{"compound": "m-ZrO2", "system": "nitrogen atom occupying an oxygen lattice site next to a scandium atom occupying a zirconium lattice site, charge +1, spin 1/2, on the O site with 3 Zr at a mean 2.09 Å, about C1 symmetry, nucleus: Sc with 6 O at 2.06 to 2.27 Å and 1 N at 2.13 Å, part of the defect, 2.13 Å from the atom with the most spin", "method": "HSE06", "remark": "transition-metal guests' couplings missed their lab check", "⁴⁵Sc HFC principal component Aii (smallest by absolute value) [MHz]": -4.15, "scandium-45 principal hyperfine parameter of second-largest magnitude [MHz]": -7.08, "largest-magnitude principal value of the ⁴⁵Sc hyperfine tensor [MHz]": -8.97, "⁴⁵Sc hyperfine A_iso (core-polarization term) [MHz]": 1.23}